Compound, Symmetry, Method, Mean distance from Cs to its 5 nearest neighbours [Å]
CsRb3Li4Si2O8, P1, r2SCAN meta-GGA, 3.056